Calculated properties

- C15 HfZn2 [Fd-3m], neutral Hf-on-Zn antisite, 24-atom cell, Zn-rich: r2SCAN formation energy E_f 1.58 eV
- Al2S3 [R-3c], neutral Al vacancy, 30-atom cell, S-rich: SevenNet-l3i5 (machine-learned potential) formation energy E_f 2.35 eV
- SnGeSe₄, neutral Ge vacancy in a sheet, 36-atom cell, μi = μi(pure element): PBE formation energy E_f 1.36 eV
- WMoSeTe3 [P3m1], neutral W-on-Mo antisite, 24-atom cell, from the pure elements: LDA (remark: doubtful: it includes the strain energy of another functional's geometry) formation energy E_f 0.59 eV
- trigonal Ga₂PSb [P3m1], neutral P vacancy, 36-atom cell, μi = μi(pure element): PET-OMat-S (machine-learned potential) formation energy E_f 1.89 eV
- rhombohedral MgHgTe₂ [R3m], neutral Hg self-interstitial, 28-atom cell, μi = μi(pure element): PBEsol formation energy E_f 0.89 eV
- HgSnCO [R3m], neutral C vacancy, 64-atom cell, from the pure elements: r2SCAN formation energy E_f 0.30 eV
- orthorhombic FeCo₂Pt [Pmmm], neutral Co antisite on the Pt site, 32-atom cell, μi = μi(pure element): r²SCAN+rVV10 (remark: doubtful: it includes the strain energy of another functional's geometry) formation energy E_f 0.32 eV
- tetragonal Ba₂TaZrO₆ [P4/mmm], neutral Ba vacancy, 30-atom cell, μi = μi(pure element): PBEsol formation energy E_f 2.15 eV
- rhombohedral GeSi₄ [R3m], neutral Si antisite on the Ge site (site 2 of 2), 40-site supercell, μ_Si at the Si-rich limit: PBEsol (remark: doubtful) formation energy E_f 0.03 eV
- orthorhombic disilicon dinitride oxide (Si₂N₂O) [Cmc2₁], neutral N vacancy, 30-atom cell, μi = μi(pure element): MACE-MPA-0 (machine-learned potential) formation energy E_f 4.78 eV
- orthorhombic BaScO₂I [Cmcm], neutral Ba vacancy, 30-atom cell, μi = μi(pure element): PBE (remark: doubtful: it includes the strain energy of another functional's geometry) formation energy E_f 8.27 eV
- trigonal Zn₂SSe [P3m1], neutral Se vacancy (site 2 of 3), 36-atom cell, μi = μi(pure element): PBE formation energy E_f 3.30 eV
- laitakarite (Bi4Se3) [R-3m], neutral Bi-on-Se antisite (6-fold site), 28-atom cell, Se-rich: r²SCAN+D3(BJ) (remark: doubtful: it includes the strain energy of another functional's geometry) formation energy E_f 2.27 eV
- trigonal Sn₃S₂Se [P-3m1], neutral Sn antisite on the S site, 24-atom cell, μi = μi(pure element): PET-OMAD-S (machine-learned potential) formation energy E_f 1.69 eV
- cubic magnesia (MgO) [F-43m], neutral O vacancy, 32-site supercell, μ_O at the O-rich limit: rSCAN (remark: doubtful: it includes the strain energy of another functional's geometry) formation energy E_f 6.84 eV